Crystal; Symmetry; Case; Theory; Remark; Result
bare NiAl(110); -; N atom (bonded to N and O, and to Ni of the surface) of intact adsorbed N2O, coverage 1.08 per nm²; PBEsol ΔSCF on r2SCAN+rVV10 geometries; "its lab check passed, but had no case like this; at best metastable, as a reacted form is lower"; N 1s BE (vs. E_F, one-point calibration to experiment) 399.70 eV
Si0.5Ge0.5(100)-(2×1), with one H on each dimer atom; -; reaction Ge-H* + SiH2Cl2 → Ge-SiH2Cl* + HCl, 1.22 nm² cell; r2SCAN+rVV10; "this method missed its lab check on barriers; one random arrangement of the alloy"; "activation barrier from the adsorbed state 1.70 eV; ΔE_TS (vs. separated reactants) 1.40 eV"
clean (110) facet of W; -; "reaction [C5H14NSi]* + Hf(OiPr)4 → OiPr* + [C5H14NSi]Hf(OiPr)3* (Hf(OiPr)4 = tetraisopropoxohafnium) at a full inhibitor layer of (dimethylamino)trimethylsilane (bound by SiMe3(NMe2) → SiC5H14N* + ½ H2; 2.0 per nm²), 1.48 nm² slab cell, gas phase at 10 Pa"; transition-state theory on rev-vdW-DF2//r2SCAN+rVV10; "not checked against measurements; with estimated vibrations"; log10 of the first-order rate constant for reaction of the adsorbed species, in s⁻¹, at 250 °C -12.7
Si nitride Si-N bond cleavage by F⁻ (SiF3-NHSiH3 cluster, water as solvent); -; 1 further explicit water, etchant at 1 mol/L, associative path; DLPNO-CCSD(T)/CBS//B3LYP-D4 plus ωB97M-V/SMD solvation; "this method missed its lab check; another path, with a much lower barrier, may be taken instead; with so few waters the separated reactants lie too high, so the etchant seems too reactive; ωB97M-V's Si-N barriers are far below those from measured etch rates"; "overall free-energy barrier ΔG‡ (25 °C, largest climb from the reactants or any earlier minimum) 79.1 kJ mol⁻¹; common logarithm of the transition-state theory (TST) rate per bond per second in 1 molar etchant at 25 °C -1.1"
alpha-quartz SiO2; P3221; C_O–F_i pair, charge +1, C1 symmetry, local vibrational mode: the 2nd highest of 2, an asymmetric Si-C-Si stretch, in a phonon gap; PBEsol at r2SCAN's lattice; its lab check passed, but had no case like this; harmonic frequency 945 1/cm
otherwise clean Ge(001)-2×1 in which one C atom replaces the first atom's dimer partner; -; reaction Cl* + H* → HCl(g) (recombinative desorption) at neighbouring atoms of two dimers in one row (Ge-Cl and Ge-H), surface cell area 2.56 nm²; rev-vdW-DF2//r2SCAN+rVV10; not checked against measurements; product desorption energy 0.09 eV
(0001) surface of β-Si3N4 bearing 6.0 NH2 and 6.0 NH per square nanometer; -; "band of the rock of CH3 bonded to N (mixed with the rock of CH3 bonded to C; the lower in wavenumber of 2 such; 5 modes per cell) at the reacting site after the step N-H* + Hf(NEtMe)4 → N-Hf(NEtMe)3* + HNEtMe, 1.5 nm² supercell"; PBEsol; "not checked against measurements; the product may have lower forms; rough, from few k-points"; integrated IR absorption intensity per cell, summed over both in-plane polarisations 24 km/mol
underdense amorphous InGaZnO4 of density 4.75 g/cm³; -; "Zn atom (neighbours O at 1.93, 1.94 and 2.02 Å; H at 1.78 and 1.80 Å; nearest metal Zn at 2.83 Å; 1.78 Å from the defect) at an O vacancy holding two H (charge +1; as two H on metals; the missing O was bonded to 1 In and 3 Zn; nearest metals Zn at 1.8 Å, In at 2.0 Å, Zn at 2.1 Å, Zn at 3.0 Å and Zn at 3.1 Å)"; HSE06 on r2SCAN geometries; "a learned potential made the glass; the structure isn't a minimum in HSE06; the isotropic part lacks core polarization; this form is never the stable one in HSE06"; "⁶⁷Zn isotropic hyperfine parameter A_iso -46.1 MHz; principal ⁶⁷Zn HFCC (smallest in magnitude) -30.1 MHz; intermediate-magnitude principal value of the ⁶⁷Zn hyperfine tensor -48.3 MHz; largest-magnitude principal component of the zinc-67 hyperfine interaction -60.0 MHz"
initially bare Mo(100), after adsorbing 10.1 F per nm²; -; reaction 1/2 F2(g) → F(surface), 0.79 nm² cell; rev-vdW-DF2//r2SCAN+rVV10; "r2SCAN+rVV10 missed its lab check; r2SCAN+rVV10's magnetism here may be an artefact"; "average reaction energy from zero to this coverage -4.29 eV; mean ΔE_rxn from 7.6 nm⁻² up to this coverage -4.16 eV"
gas-phase silylation Ir(MeCp)(chd) + SiH4 → Ir(SiH3)(chd) + MeCpH; -; MeCpH: 1-methylcyclopentadiene, chd: 1,3-cyclohexadiene; PBE0-D3(BJ)//ωB97X-D3(BJ); "not checked against measurements; the saddle lies below the separated products; part of the path wasn't followed, so the barrier may be higher"; enthalpic barrier at 298 K from infinitely separated reactants along the singlet reaction path 87.2 kJ mol⁻¹
L12 Al3Sc(111) / Si-terminated fluorite NiSi2(111) junction; -; stacking from bottom to top, 3:7 coincidence cell, strain ≤ 0.3%, close-packed rows rotated by 11° from one crystal to the next; PBEsol + Landauer transport; "the same calculation in r2SCAN missed its lab check on sharp joins of pure metals; an idealized interface"; "specific resistance 2.20 fΩ m²; average reflection probability for electrons incident from the lower Al3Sc 53.3 %; average electron reflection probability on incidence from the upper NiSi2 58.9 %; specific Landauer conductance (per unit area) 0.2555 ×10¹⁵ S/m²"
bare (0001)-oriented α-Al2O3 substrate; -; ordered monolayer of the thiol C2H6S (R-SH → RS* + H*, R = ethyl, H* on a surface anion), 5.11 × 10¹⁴ molecules/cm², 1 per cell; BEEF-vdW on rev-vdW-DF2 geometries; not checked against measurements; ΔE_rxn per molecule (vs uncoated surface + gas, negative if favourable) -1.34 eV
(0001) surface of wurtzite CoO bearing 5.7 bridging OH groups per square nanometre, representing cobalt native oxide; -; "reaction [C4H9S]* + MoCl5 → Cl* + [C4H9S]MoCl4 at a full inhibitor layer of butanethiol (bound by BuSH + OH* → C4H9S* + H2O; 5.7 per nm²), less one molecule per cell,, 1.40 nm² slab cell, gas phase at 10 Pa"; transition-state theory on rev-vdW-DF2//r2SCAN+rVV10; "not checked against measurements; from a constrained structure, not a true saddle; in the adsorbed product the ligand only bridges to the surface; its electronic state is in doubt; other bonds change too; the top may be a constrained point on the way into the layer; this method nearly closes the oxide's gap; with estimated vibrations"; log k_b (base 10, backward reaction, s⁻¹) at 400 °C 2.0
amorphous InGaZnO_x (In/Ga/Zn molar ratio 4/2/3); -; "In atom (neighbours O at 2.07, 2.12, 2.18 and 2.19 Å; H at 1.78 Å; nearest metal Zn at 3.20 Å; 1.78 Å from the defect) at interstitial H (charge -1; as H on metal; nearest metals In at 1.8 Å, Zn at 1.8 Å, Ga at 2.8 Å, In at 2.9 Å and Zn at 3.0 Å)"; r2SCAN ΔSCF; "not checked against measurements; a learned potential made the glass; usually not the lowest form at this charge; without the cell's charged background, about 0.2 eV higher per unit of positive charge"; E_B(In 3d) − ⟨E_B(In 3d, defect-free film)⟩ -0.05 eV
WAlB; Cmcm; -; RPBE + Boltzmann transport; the same calculation in r2SCAN missed its lab check; "ρ_a(373 K), phonon-limited 17.5 μΩ-cm; b-axis phonon-limited resistivity at 373 K 79.1 μΩ-cm; c-axis phonon-limited resistivity at 373 K 29.6 μΩ-cm; directionally averaged electron-phonon resistivity at 373 K 29.0 μΩ-cm"
adsorbate-free monoclinic HfO2(-111); -; one impact of a neutral 50 eV Ar atom, incident at 90° to the surface plane, undeflected path 0.80 Å from O and 1.59 Å from Hf, respectively 1.2 and 1.2 Å beneath the highest host atom, depth positive below that atom, target temperature 0 K; r2SCAN molecular dynamics; one trajectory, not a mean; "projectile d_NN (t = 0.8 fs) 3.72 Å; projectile d_NN (t = 5 fs) 3.23 Å; projectile d_NN (t = 9.2 fs) 2.81 Å; projectile d_NN (t = 13.4 fs) 2.29 Å; projectile d_NN (t = 17.7 fs) 1.75 Å; projectile d_NN (t = 22.7 fs) 1.51 Å"
Cu; Fm-3m; cleavage through a sheet of Rh on Cu sites in the (111) plane, Rh coverage 4.52 atoms nm⁻² or 1 per 4 primitive 1×1 cells, no net cell charge, cleavage through a 2.06 Å interlayer gap; r2SCAN; this method missed its lab check; "segregation energy per Rh atom from the bulk to the relaxed fracture surface (negative for an embrittler) 0.17 eV; relative change in relaxed work of separation with respect to the pure crystal 3.8 %"
Pca2_1 Hf0.5Zr0.5O2 (111) slab in vacuum (5 cation layers); -; polarization along c, alternating Hf and Zr planes, 2 O replaced by NH per 45 Å² cell on each surface; r2SCAN+rVV10; "the same calculation in HSE06 missed its lab check; sensitive to the arrangement of H; the k-mesh can miss a band edge"; "ionization energy from the bulk VBM at the positive polar surface 5.43 eV; ionization energy (IE) from the bulk VBM at the face with negative polarization charge 6.92 eV"
fluorinated wurtzite ZnO(10-10), with 11.9 F per nm²; -; reaction Zn* + 2 F* + pyridine(g) → Zn vacancy + ZnF2(py)(g) (py = pyridine) at a top Zn atom (originally bonded to 4 F and 1 O), 1.34 nm² cell; HSE06-D3(BJ)//r2SCAN+rVV10; "not checked against measurements; the surface is metastable, as it has a lower form"; overall reaction energy per removed atom 1.46 eV
CH3CHC adsorbed on Rh(111); -; -; RPBE//rev-vdW-DF2; the same calculation in rev-vdW-DF2 missed its lab check; energy of formation from CH4(g) and H2(g) 3.04 eV
gas-phase dissociative electron attachment e⁻ + MeN=CH2 → CH3NCH⁻ + H; -; parent molecule: N-methylmethanimine; ωB97M-V//ωB97X-D3(BJ); not checked against measurements; 0 K thermochemical threshold energy 3.53 eV
SrPd2Ge2; I4/mmm; structure optimized with r2SCAN; PBEsol + Boltzmann transport with a constant mean free path; the same calculation in r2SCAN missed its lab check; "low-field Hall coefficient R_0 for H ∥ a at T = 295 K 0.180 ×10⁻¹⁰ m³/C; ordinary Hall resistivity per unit field ρ_H/B at 295 K for weak B along c (negative for electron-like conduction) 0.846 ×10⁻¹⁰ m³/C; orientation-averaged normal Hall coefficient at 295 K (low field, negative for n-type conduction) 0.402 ×10⁻¹⁰ m³/C"
5-layer stack of GaS in AbbA CaaC AbbA CaaC AbbA stacking; -; stacking written from the bottom layer up, anion sites capitalized; HSE06 on r2SCAN+rVV10 geometries; not checked against measurements; "mean electrostatic potential at the atomic positions in layer 2 referenced to that in layer 1 (bottom layer counted first) 13.9 mV; mean electrostatic potential at the atomic positions in layer 3 referenced to that in layer 2 (bottom layer counted first) -6.8 mV; mean electrostatic potential at the atomic positions in layer 4 referenced to that in layer 3 (bottom layer counted first) 6.8 mV; mean electrostatic potential at the atomic positions in layer 5 referenced to that in layer 4 (bottom layer counted first) -13.9 mV"
α-Ga2O3; R-3c; interstitial Ta; DD-RSH-CAM; this charge state isn't settled; "shortest Ta–O separation, defect charge +5 1.85 Å; shortest Ta–O separation, defect charge +3 1.90 Å; shortest Ta–O separation, defect charge +2 2.05 Å"